First-principles data

Cu3Ag(001) surface (P4/nmm, no. 129) by DFT (r2SCAN) → ΔE_H2O* (r2SCAN) -0.24 eV, ΔE_NH3* (r2SCAN) -0.34 eV, adsorption energy of H2O relative to that of NH3 at the r²SCAN level 0.10 eV
RhPt5Ge2(101) surface (I422, no. 97), slab: large by DFT (r2SCAN) → ΔE_H2O* (r2SCAN) -0.53 eV, ΔE_NH3* (r2SCAN) -1.04 eV, adsorption energy of H2O relative to that of NH3 at the r²SCAN level 0.52 eV
Ni12Ir4Ge10BAs5(001) surface (P1, no. 1), slab: large by DFT (r2SCAN) → ΔE_H2O* (r2SCAN) -0.47 eV, ΔE_NH3* (r2SCAN) -0.91 eV, adsorption energy of H2O relative to that of NH3 at the r²SCAN level 0.44 eV
alpha-WB (I4_1/amd, no. 141), slab: large by DFT (r2SCAN) → ΔE_H2O* (r2SCAN) -0.74 eV